First-principles data

According to r2SCAN+U, CoNbO4 (space group C2/m) (at 600 K) has a cubic-to-harmonic force ratio in percent at classical thermal displacements of 18, a percentage share of four-phonon interactions in the scattering of heat-conducting phonons of 6 and a 100 × κ_C/(κ_P + κ_C) of 4. At the r2SCAN+rVV10 level, Na8SnSb4 (space group Fd-3m) (at 300 K) shows a cubic-to-harmonic force ratio in percent at classical thermal displacements of 25, a percentage share of four-phonon interactions in the scattering of heat-conducting phonons of 10 and a 100 × κ_C/(κ_P + κ_C) of 22. At the r²SCAN level, L12 Pt3In (space group Pm-3m) (at 300 K) shows a cubic-to-harmonic force ratio in percent at classical thermal displacements of 17, a percentage share of four-phonon interactions in the scattering of heat-conducting phonons of 9 and a 100 × κ_C/(κ_P + κ_C) of 4. At the r²SCAN level, F1 O4 Rh1 S1 (space group P-1, No. 2) (300 K) shows a cubic-to-harmonic force ratio in percent at classical thermal displacements of 13, a percentage share of four-phonon interactions in the scattering of heat-conducting phonons of 22 and a 100 × κ_C/(κ_P + κ_C) of 4. According to r²SCAN, Ba1 Lu2 O4 (space group Fd-3m, No. 227) (300 K) has a cubic-to-harmonic force ratio in percent at classical thermal displacements of 16, a percentage share of four-phonon interactions in the scattering of heat-conducting phonons of 3 and a 100 × κ_C/(κ_P + κ_C) of 6. According to r²SCAN, Na2BaSi2O6 (space group P21) (at 300 K) has a cubic-to-harmonic force ratio in percent at classical thermal displacements of 15, a percentage share of four-phonon interactions in the scattering of heat-conducting phonons of 18 and a 100 × κ_C/(κ_P + κ_C) of 27. According to r2SCAN+rVV10, Ca1 Mn8 S16 (space group P-3m1, No. 164) (300 K) has a cubic-to-harmonic force ratio in percent at classical thermal displacements of 20, a percentage share of four-phonon interactions in the scattering of heat-conducting phonons of 3 and a 100 × κ_C/(κ_P + κ_C) of 6. According to r²SCAN, Na3 O3 S1 V1 (space group R3c, No. 161) (300 K) has a cubic-to-harmonic force ratio in percent at classical thermal displacements of 18, a percentage share of four-phonon interactions in the scattering of heat-conducting phonons of 23 and a 100 × κ_C/(κ_P + κ_C) of 32.